Al(CH3)3I* dissociation to Al(CH3)2I* + CH3* on Al3Ta(110)-Al; RPBE//rev-vdW-DF2 (remark: only an estimate, as no saddle converged); activation energy from the adsorbed reactant 0.45 eV
surface reaction HCl(ads) → Cl(ads) + H(ads) on tetragonal MoSi2(112) (Si-terminated, O precoverage 14.5 nm⁻²), 1.24 nm² cell; r2SCAN+rVV10//rev-vdW-DF2 (remark: the same calculation in rev-vdW-DF2 missed its lab check on clean surfaces' barriers; the surface itself rearranges; the layer has a lower arrangement that the search missed; the layer rearranges into a higher form than its reference, and a lower one may exist; may include a further rebuilding of the surface); activation energy from the adsorbed reactant 0.71 eV
dissociation step CCCC(ad) → CCC(ad) + C(ad) on RhSi(011) with silicon termination (MnP-type unit cell with b < a < c); RPBE//rev-vdW-DF2; activation energy from the adsorbed reactant 2.23 eV
TaN(10-11) surface reaction CH3CH2CH2* → CH3CHCH2* + H* (ε phase, N-terminated slab); optB88-vdW//rev-vdW-DF2 (remark: the same calculation in rev-vdW-DF2 missed its lab check); activation energy from the adsorbed reactant 0.27 eV